DFT results

| formula | space group | theory | result |
|---|---|---|---|
| Rb2IrInH6 | Fm-3m | r2SCAN+rVV10 | density 5.55 g/cc; E_hull (compound itself excluded from the hull) 80 meV/atom; cohesive energy per atom 2.87 eV atom⁻¹ |
| La2AlO3N | I4mm | DD-r2SCANH with spin-orbit coupling | theoretical band gap E_g 2.66 eV |
| LuYS2 | P4/mmm | r2SCAN | net spin moment 0.00 μ_B/atom |
| La2H5 | R-3m | r2SCAN+rVV10 | density 5.35 g/cc; E_hull (compound itself excluded from the hull) 9 meV/atom; cohesive energy per atom 3.61 eV atom⁻¹; DOS(E_F) 0.16 per eV per atom |